{"formula": "Fr2LiLuCl6", "sg": "Fm-3m", "xc": "r2SCAN+rVV10 shifted to the HSE06 gap", "static refractive index n(0)": 1.75, "high-frequency relative permittivity": 3.07, "RI at 589 nm": 1.78, "Abbe value": 48, "threshold energy for direct absorption of 1 per micrometer [eV]": 6.83, "calculated absorption onset relative to the band gap [eV]": 0.07}
{"formula": "Rb₆InBi₃", "sg": "P2₁/m", "xc": "r2SCAN+rVV10", "V/N [Å^3/atom]": 43.4}
{"formula": "Rb₂AgLuF₆", "sg": "I4/m", "xc": "DFT (r2SCAN)", "V/N [Å^3/atom]": 18.1}
{"formula": "Rh₂MnSb", "sg": "I4/mmm", "xc": "DFT (r2SCAN)", "unscreened intraband plasma energy [eV]": 5.43, "unscreened plasma energy (minimum over polarisation directions) [eV]": 4.09, "solar absorptivity of the opaque material [%]": 47, "luminous transmittance of a 10 nm thick film [%]": 28, "absorptive part ε2 of the interband dielectric function averaged from 800 to 2500 nm": 14}
{"formula": "CoNi₆Pd", "sg": "P4/mmm", "xc": "DFT (r2SCAN)", "average Bader charge of Co [e]": 0.24, "average Bader charge of Ni [e]": 0.03, "average Bader charge of Pd [e]": -0.39}
{"formula": "PdPt₃S₈", "sg": "R3̄m", "xc": "r2SCAN+rVV10", "calculated direct gap Eg^dir [eV]": 0.67, "calculated electronic band gap Eg with SOC included [eV]": 0.55}
{"formula": "K₂AuAs", "sg": "Cmcm", "xc": "r2SCAN+rVV10", "energy separation between the two highest valence bands [eV]": 0.49}
{"formula": "LaMg₂Au₂Zn₂", "sg": "R3̄m", "xc": "DFT (r2SCAN)", "La 5d contribution to N(EF) in states per eV per La atom": 1.73, "La 4f contribution to N(EF) in states per eV per La atom": 0.16, "Au 5d contribution to N(EF) in states per eV per Au atom": 0.068, "Zn 3d contribution to N(EF) in states per eV per Zn atom": 0.009}
{"formula": "Zn₇Al₃", "sg": "C2/m", "xc": "DFT (r2SCAN)", "average Bader volume of Zn [Å3]": 15.8, "average Bader volume of Al [Å3]": 13.1}
{"formula": "Pt₄Cu₄Au₅", "sg": "I4/m", "xc": "DFT (r2SCAN)", "ε2^inter(3 eV)": 10, "ε2^inter(5 eV)": 5.5}
{"formula": "CaAs₂O₆", "sg": "P6₃/mcm", "xc": "DFT (r2SCAN)", "bulk modulus B0 [GPa]": 133}
{"formula": "VWB3", "sg": "Cmcm", "xc": "DFT (r2SCAN)", "vanadium 3d occupation number per atom": 3.9, "EF-referenced center of mass of the occupied V 3d partial DOS [eV]": -3.25, "tungsten 5d occupation number per atom": 4.9, "EF-referenced center of mass of the occupied W 5d partial DOS [eV]": -4.44, "boron 2p occupation number per atom": 2.6, "EF-referenced center of mass of the occupied B 2p partial DOS [eV]": -6.29}
{"formula": "LaPt₂In", "sg": "R3̄m", "xc": "DFT (r2SCAN)", "modulus of the indium nuclear quadrupole coupling e²Qq/h [MHz]": 353, "frequency of the uppermost In NQR line [MHz]": 58.8}
{"formula": "Rb2LiUSe4", "sg": "P2/m", "xc": "r2SCAN+rVV10", "heat of formation [eV/atom]": -1.43}
{"formula": "Pd₄Pt₃Sn", "sg": "C2/m", "xc": "DFT (r2SCAN)", "elastic modulus c11 [GPa]": 284, "elastic modulus c12 [GPa]": 182, "elastic modulus c13 [GPa]": 151, "elastic modulus c22 [GPa]": 251, "elastic modulus c23 [GPa]": 187, "elastic modulus c33 [GPa]": 286}
{"formula": "Cr₃O₅", "sg": "C2/c", "xc": "r2SCAN+U", "elastic modulus c46 [GPa]": 6.2}
{"formula": "Co₃Ni₇", "sg": "C2/m", "xc": "DFT (r2SCAN)", "average Bader volume of Co [Å3]": 10.3, "average Bader volume of Ni [Å3]": 10.7}
{"formula": "Sc₄Pb₂N", "sg": "I4/mmm", "xc": "DFT (r2SCAN)", "real part of the relative permittivity at 633 nm": 3.9, "ε2 at 633 nm": 21}
{"formula": "Sc₆Ge₂PS₃", "sg": "C2/m", "xc": "DFT (r2SCAN)", "average Bader volume of Sc [Å3]": 11.0, "average Bader volume of Ge [Å3]": 28.9, "average Bader volume of P [Å3]": 27.3, "average Bader volume of S [Å3]": 26.1}
{"formula": "TiMoS3", "sg": "P21/m", "xc": "DFT (r2SCAN)", "titanium 3d occupation number per atom": 2.8, "EF-referenced center of mass of the occupied Ti 3d partial DOS [eV]": -3.17, "molybdenum 4d occupation number per atom": 5.2, "EF-referenced center of mass of the occupied Mo 4d partial DOS [eV]": -3.49, "sulfur 3p occupation number per atom": 4.5, "EF-referenced center of mass of the occupied S 3p partial DOS [eV]": -4.44}
{"formula": "RbAl(NH₂)₄", "sg": "P4/n", "xc": "r2SCAN+rVV10 shifted to the HSE06 gap", "static refractive index n(0)": 1.63, "high-frequency relative permittivity": 2.66, "RI at 589 nm": 1.65, "optical birefringence (λ → ∞)": 0.020, "birefringence value (Δn) at λ = 589 nm": 0.024, "Abbe value": 46}
{"formula": "NaTl₃In₂Cl₆", "sg": "C2/m", "xc": "hybrid DFT (HSE06)", "calculated E_gap [eV]": 2.32}
{"formula": "Ag₂GeTeO₆", "sg": "P3̄1c", "xc": "DFT (r2SCAN)", "first-neighbor distance r(Ge–O) [Å]": 1.90, "first-neighbor distance r(Te–O) [Å]": 1.94, "first-neighbor distance r(Ag–O) [Å]": 2.39}
{"formula": "Ti₂CrIr₂CuAl₂", "sg": "P4̄m2", "xc": "DFT (r2SCAN)", "copper 3d occupation number per atom": 9.7, "EF-referenced center of mass of the occupied Cu 3d partial DOS [eV]": -3.57, "aluminum 3p occupation number per atom": 2.6, "EF-referenced center of mass of the occupied Al 3p partial DOS [eV]": -3.97}